First-principles data

When Ruddlesden–Popper Sr2FeO3F (under biaxial strain of +1% in the (001) plane) is calculated with PBEsol, the maximum site-projected spin moment is 3.318 μ_B.
We ran PBE0 on titanite-type MnSi2O5 (ferromagnetic configuration) and found that its maximum site-projected spin moment is 4.146 μ_B.